Simulation summary

Task: estimate the r2SCAN result for AgAuSnS2Te (Cc, No. 9) (remark: doubtful: it includes the strain energy of another functional's geometry).
Answer: energy of mixing from Ag2SnS2Te and Au2SnS2Te in the Cmc21 structure 4.035 meV/atom